F-43m CdTe host with chlorine incorporated at 1.56% of the tellurium lattice positions (2.3×10²⁰ cm⁻³), neutral dopants periodically arranged on sites of -43m symmetry, undoped lattice constants from r2SCAN+rVV10 | r²SCAN (remark: not checked against measurements) | ⟨d_NN⟩ around Cl 2.852 Å | displacement Δr of Cl relative to the host lattice site 0.00 Å | average first-shell distance around the replaced atom in the undoped lattice 2.822 Å